low-cristobalite SiO₂(101) with 4.9 F per nm², ligand transfer F* + PCl3 → Cl* + PFCl2, which hands Cl to a top Si atom (originally bonded to 3 O and 1 F), 1.63 nm² cell
functional: transition-state theory on rev-vdW-DF2//r²SCAN+rVV10
remark: r2SCAN+rVV10 missed its lab check on barriers
log10 of the rate in s⁻¹ at which a free site reacts over the barrier with the gas at 1 Torr, 150 °C: -20.2
log10 of the rate in s⁻¹ at which a free site reacts over the barrier with the gas at 1 Torr, 250 °C: -16.1
log10 of the rate in s⁻¹ at which a free site reacts over the barrier with the gas at 1 Torr, 350 °C: -13.3
log10(k/s⁻¹) from the adsorbed state at 150 °C: -11.8
log10(k/s⁻¹) from the adsorbed state at 250 °C: -7.3
log10(k/s⁻¹) from the adsorbed state at 350 °C: -4.2